Calculated properties

orthorhombic perovskite NaSbO3 was studied in HSE06, where its theoretical E_gap equals 3.0 eV. As measured, NaSbO3 (ilmenite, R-3) has a band gap of 3.6 eV. Within HSE06, barium platinum oxide (Ba2PtO3) (Imm2) is found to have a theoretical smallest valence-to-conduction band separation at the same k-point of 1.91 eV and a theoretical Eg^SOC of 1.78 eV. Within r²SCAN, Rb2GeS3 (C2/m) is found to have a hole polaron level above the VBM of 1.32 eV and an energy gain upon hole self-trapping of 0.41 eV. K2In2Te3 (C2/m) was studied in HSE06, where its theoretical smallest valence-to-conduction band separation at the same k-point equals 1.63 eV and its theoretical Eg^SOC equals 1.51 eV. B4 La5 N9(010) surface (Pbcm) was studied in r²SCAN, where its E_surf equals 1.1 J/m². Within RPBE, the (001) surface of BaPd5As3 (Cmcm) (slab: large) is found to have an O adsorption energy (RPBE) of 0.12 eV. Within r²SCAN, As12 Be8 Fe1 P4 Si7 (P1) (remark: the magnetic order is undecided) is found to have a magnetic moment of 0.1 μB/atom. Within r²SCAN, a (0001)-oriented surface of Zn-Al compound Zn5Al7 (P-3m1) is found to have an E_surf of 0.7 J/m².